Calculated properties

GaInSe3, Pb_In in a sheet, 25% Pb doping; DFT (PBE) (remark: doubtful); work function φ 5.5 eV